DFT results

Formula & Symmetry & Method & Formation energy [eV per atom] \\
\hline
tetragonal NiTaWO6 & #102 & r2SCAN & -2.32 \\
triclinic La2Tm3Ru2 & #2 & r2SCAN & -0.36 \\
tetragonal TaIr5Zn2 & #139 & r2SCAN & -0.48 \\
rhombohedral Ca5Pt2 & #166 & r2SCAN & -0.56 \\
Na2SnSe2S & C2/m & r2SCAN & -0.97 \\
orthorhombic Li2BiSbO6 & #17 & r2SCAN & -1.59 \\
cubic Sc2OsSi & #216 & r²SCAN+rVV10 & -0.51 \\
monoclinic Zn3Ga4Ge3N10 & #4 & HSE06 & -0.37 \\
monoclinic Hf2Ta2C3 & #12 & r2SCAN & -0.88 \\
monoclinic InNbMoO7 & #11 & r²SCAN+rVV10 & -2.32 \\
Hf3PbB & Pm-3m & r2SCAN & -0.32 \\
rhombohedral Y6Mg22Zr & #160 & r2SCAN & -0.04 \\
Ru2Nb3O10 & P42/mnm & r2SCAN & -2.31 \\
orthorhombic In3AlO6 & #33 & r2SCAN & -2.15 \\
monoclinic La12Ni8O27 & #8 & r²SCAN+U & -2.83 \\
monoclinic Tl2MoO4 & #5 & r2SCAN & -1.68 \\
orthorhombic Sr3AlSb2P & #64 & r²SCAN+rVV10 & -1.14 \\
triclinic Hf4Ti11WO32 & #1 & HSE06 & -3.18 \\
triclinic Na6Nb5MoOF35 & #1 & optB86b-vdW & -3.10 \\
monoclinic NiMnF4 & #14 & r²SCAN+U & -2.61 \\
trigonal Ca7Cd4Sb4Te5 & #164 & r²SCAN+rVV10 & -1.24 \\
monoclinic Zr14O3N13 & #6 & PBEsol & -2.08 \\
BeAl2C2 & P1 & PBEsol & -0.12 \\
monoclinic CoNb11As4Te12 & #6 & r2SCAN & -0.57 \\